formula & space group & case & functional & remark & result \\
\hline
TiPtNi$_2$Si$_4$ & Pm & at 10 GPa & DFT (r2SCAN) & - & computed band gap 0.00 eV \\
MgAl4SnN6 & Cm & - & DFT (PBEsol) & doubtful & harmonic average of the effective mass of holes over crystal directions 2.056 mₑ \\